Simulation summary

GGA-PBEsol gives the band of the skeletal bend at N bonded to two C and Mo (mixed with the skeletal bend at Mo bonded to three N and O; torsion of CH3 bonded to N; one mode per cell) at the reacting site after the step O-H* + Mo(NMe2)4 → O-Mo(NMe2)3* + HNMe2 on α-cristobalite SiO2(101) with a single-silanol density of 4.9 nm⁻² (1.6 nm² supercell) (remark: not checked against measurements; the product may have lower forms; less sure, as it couples to atoms that were held; rough, from few k-points) a per-cell infrared absorption intensity summed over x and y in the surface plane of 20 km/mol.